Formula & Space group & System & Method & Remark & Result \\
\hline
monoclinic gallium sesquioxide & - & v$_\text{Ga}$, on Ga bonded to 4 O at 1.84 Å on average, magnetization 2 μB per cell at charge +1 and 1 μB per cell at charge 0 & HSE06 + one-dimensional multiphonon theory & the same atoms are lower as another defect; one charge is never the lowest (negative U); the host also self-traps holes; from an extrapolated curve; such values missed their lab check badly, and real capture can be far faster & direct multiphonon capture cross-section at 300 K (hole capture at charge 0) 6.2e-16 cm²; direct multiphonon capture cross-section at 150 K (hole capture at charge 0) 6.9e-16 cm²; direct multiphonon capture cross-section at 450 K (hole capture at charge 0) 5.8e-16 cm²; direct multiphonon capture coefficient at 300 K (hole capture at charge 0) 3.7e-09 cm³/s; activation energy of the capture cross-section near 300 K (hole capture at charge 0) 0.00 eV \\
interstitial F in amorphous InGaZnO4 of low density (5.53 g/cm³) & - & at a site where it rests at charge -1 as a fluoride ion, with F bonded to Ga at 2.04 Å, In at 2.31 Å, Fermi level at the conduction band minimum, against ½F2 & DD-PBE0 & a learned potential made the glass; not checked against measurements; one site in one model & formation energy (charge -1) -3.55 eV \\
cobalt disilicide & Fm$\bar{3}$m, No. 225 & suspended (111)-oriented film, 1.84 nm in thickness,, 18 atomic planes, both surfaces ending in Si 0.77 Å above the adjacent Co plane as cut, ordered H overlayer adsorbed on the upper surface at a coverage of 8.2 atoms nm⁻² & r2SCAN & not checked against measurements & adsorption energy per H atom (against ½ H2, negative if bound, without zero-point energy) -0.41 eV \\
elemental silicon & - & Pt$_\text{Si}$, charge state +1, 1 unpaired electron, free-carrier scattering neglected & r2SCAN + T-matrix and Boltzmann transport & this method missed its lab check on dopants that give free carriers; leaves out scattering by the defect's spin or reorientation; rough, as its electronic state depends on the k-points & threshold defect concentration (lowering the lattice thermal conductivity at 300 K by 10%) 6.9e+17 cm⁻³; threshold defect concentration (lowering the lattice thermal conductivity at 300 K by 50%) 2.1e+19 cm⁻³ \\
reactant complex of the gas-phase oxidative addition Ir(acac) + HI → IrH(acac)I & - & singlet; acac: acetylacetonate & ωB97X-D3(BJ) & - & entropy at 298 K and 1 bar relative to the separated reactants -131.1 J/(mol K); total Hirshfeld charge on the first reactant's atoms -0.18 e \\
the reaction CH2CH(CH)O* → CH2CHO* + CH* on Ir(111) & - & - & RPBE//rev-vdW-DF2 & not checked against measurements & reaction energy (each species adsorbed separately) -1.08 eV \\
gas-phase reaction SiMe3(iPr-amd) → SiMe3 + iPr-amd & - & iPr-amd: N,N'-diisopropylacetamidinato & a collision-limit estimate on r2SCAN-D4//PBE0-D3(BJ) & not checked against measurements & log10 of an upper bound on the high-pressure rate constant in s⁻¹ (200 °C) -17.5; log10 of an upper bound on the high-pressure rate constant in s⁻¹ (300 °C) -10.8; log10 of an upper bound on the high-pressure rate constant in s⁻¹ (400 °C) -6.1 \\
hydroxylated monoclinic HfO$_{2}$($\bar{1}$11) surface (2.3 terminal OH/nm², 2.3 bridging OH/nm²) & - & surface Hf atom (bonded to 6 O, and to N of the adsorbate; 1.5 Å below the adsorbate-free surface's top heavy atom) beside the adsorbed product of the step O-Hf(NEt2)3* + H2O → O-Hf(NEt2)2(OH)* + HNEt2 (earlier: Hf(NEt2)4 binds at O-H and loses NEt2 as HNEt2), surface concentration Γ = 0.76 nm⁻² & r2SCAN ΔSCF on r2SCAN+rVV10 geometries & its lab check passed, but had no case like this; its calibration, in a metal, may not carry over; the product may have lower forms; less sure for a transition metal in a compound & core-level Hf 4f7/2 binding energy (from the vacuum level of the adsorbate-free surface, calibrated to one measured line) 21.43 eV \\